1. Mg3Ag (P63/mmc): r2SCAN (remark: doubtful: it includes the strain energy of another functional's geometry) E$_{f}$ -0.1 eV/atom
2. monoclinic Ta$_{3}$Mo (P2/m), on the lattice of W3Mo: PBE mean density of states in a window of roughly ±0.2 eV centred on E$_{F}$ 0.932 states/eV per atom
3. InAlN2 (P3m1), -1.5% uniaxial strain along [0001]: GW (G0W0 from PBE) calculated direct gap E$_{g}$,dir 1.552 eV; vs expt.: Al0.5In0.5N (alloy, wurtzite, P63mc): optical gap = 2.56 eV (film, sputtered on sapphire, degenerate n-type 10^20-10^21 cm-3, Burstein-Moss shifted)
4. LuPdGe (P63mc): PET-MAD-S 1.6 (machine-learned potential) E$_{f}$ -1.0 eV/atom